Crystal  Symmetry  Theory  Result
TaRuB  Pbam  r2SCAN  resistivity times mean free path along worst axis 55.2 ×10⁻¹⁶ Ω m²
Ni<sub>3</sub>Al<sub>9</sub>Si  P6<sub>3</sub>/mmc, hexagonal  r2SCAN  resistivity times mean free path along worst axis 16.2 ×10⁻¹⁶ Ω m²
Ir<sub>5</sub>GaAl<sub>4</sub>  P4/mmm, tetragonal  r2SCAN  resistivity times mean free path along worst axis 24.9 ×10⁻¹⁶ Ω m²
Sr2Pd4Si3  Cmce  r2SCAN  resistivity times mean free path along worst axis 21.5 ×10⁻¹⁶ Ω m²
SrAg<sub>3</sub>Ga<sub>3</sub>  R-3m, rhombohedral  r2SCAN  resistivity times mean free path along worst axis 25.7 ×10⁻¹⁶ Ω m²
Fe<sub>3</sub>Pd<sub>6</sub>Cu<sub>2</sub>  C2/m, monoclinic  r2SCAN  resistivity times mean free path along worst axis 16.3 ×10⁻¹⁶ Ω m²; spin polarisation of current 73 %
MgGa<sub>4</sub>Al  P6/mmm, hexagonal  r2SCAN  resistivity times mean free path along worst axis 8.39 ×10⁻¹⁶ Ω m²
YRh<sub>2</sub>Zn<sub>2</sub>  P4/mbm, tetragonal  r2SCAN  resistivity times mean free path along worst axis 33.6 ×10⁻¹⁶ Ω m²
AgGa3Al6  Cmc21  r2SCAN  resistivity times mean free path along worst axis 14.7 ×10⁻¹⁶ Ω m²
Zr<sub>2</sub>Co<sub>2</sub>Zn  P4/mbm, tetragonal  r2SCAN  resistivity times mean free path along worst axis 24.8 ×10⁻¹⁶ Ω m²
BaPt<sub>2</sub>GeBi  P2<sub>1</sub>/m, monoclinic  r2SCAN  resistivity times mean free path along worst axis 45.8 ×10⁻¹⁶ Ω m²
LaPdCuGa<sub>2</sub>  P4/nmm, tetragonal  r2SCAN  resistivity times mean free path along worst axis 23.0 ×10⁻¹⁶ Ω m²
V-phase Sc<sub>2</sub>AlSi<sub>2</sub>  -  r2SCAN  resistivity times mean free path along worst axis 23.4 ×10⁻¹⁶ Ω m²
TiVCrMn  P4mm, tetragonal  r2SCAN  resistivity times mean free path along worst axis 15.4 ×10⁻¹⁶ Ω m²; spin polarisation of current -29 %
La6NiAg  I4/mmm  r2SCAN  resistivity times mean free path along worst axis 51.2 ×10⁻¹⁶ Ω m²
Mg<sub>2</sub>Ir<sub>5</sub>B<sub>2</sub>As  P4/mbm, tetragonal  r2SCAN  resistivity times mean free path along worst axis 31.8 ×10⁻¹⁶ Ω m²
Mg8NiPt2  Immm  r2SCAN  resistivity times mean free path along worst axis 25.1 ×10⁻¹⁶ Ω m²
YNi<sub>4</sub>Al  Cmmm, orthorhombic  r2SCAN  resistivity times mean free path along worst axis 14.8 ×10⁻¹⁶ Ω m²
Mn<sub>3</sub>VS<sub>6</sub>  R3, rhombohedral  r2SCAN  resistivity times mean free path along worst axis 94.1 ×10⁻¹⁶ Ω m²; spin polarisation of current 100 %
LaMgPt  P-62m, hexagonal  r2SCAN  resistivity times mean free path along worst axis 23.2 ×10⁻¹⁶ Ω m²
La<sub>6</sub>FeCu<sub>2</sub>  P2<sub>1</sub>/c, monoclinic  r2SCAN  resistivity times mean free path along worst axis 33.1 ×10⁻¹⁶ Ω m²
Ni<sub>3</sub>Pt<sub>2</sub>  R-3m, rhombohedral  r2SCAN  resistivity times mean free path along worst axis 15.2 ×10⁻¹⁶ Ω m²; spin polarisation of current 28 %
Y<sub>2</sub>MgAu<sub>4</sub>Al<sub>3</sub>  P-4m2, tetragonal  r2SCAN  resistivity times mean free path along worst axis 20.8 ×10⁻¹⁶ Ω m²
ZrNi<sub>6</sub>Zn<sub>5</sub>  P2/m, monoclinic  r2SCAN  resistivity times mean free path along worst axis 27.2 ×10⁻¹⁶ Ω m²
Y<sub>6</sub>Sc<sub>2</sub>Ag  P4<sub>2</sub>/mnm, tetragonal  r2SCAN  resistivity times mean free path along worst axis 48.3 ×10⁻¹⁶ Ω m²
Ca3Zn7Ga4  C2/m  r2SCAN  resistivity times mean free path along worst axis 20.8 ×10⁻¹⁶ Ω m²
Zr<sub>6</sub>AlSn  P4/mmm, tetragonal  r2SCAN  resistivity times mean free path along worst axis 19.4 ×10⁻¹⁶ Ω m²
Ta<sub>3</sub>Ni<sub>2</sub>Pt<sub>3</sub>  Immm, orthorhombic  r2SCAN  resistivity times mean free path along worst axis 17.5 ×10⁻¹⁶ Ω m²
La<sub>3</sub>Ru<sub>2</sub>Cu<sub>4</sub>  C2/m, monoclinic  r2SCAN  resistivity times mean free path along worst axis 37.2 ×10⁻¹⁶ Ω m²
VCoNiRh  Pmmm, orthorhombic  r2SCAN  resistivity times mean free path along worst axis 15.1 ×10⁻¹⁶ Ω m²; spin polarisation of current -60 %
Sc3Ga2Al  Cmmm  r2SCAN  resistivity times mean free path along worst axis 21.7 ×10⁻¹⁶ Ω m²
Sr5In4  C2/m  r2SCAN  resistivity times mean free path along worst axis 63.6 ×10⁻¹⁶ Ω m²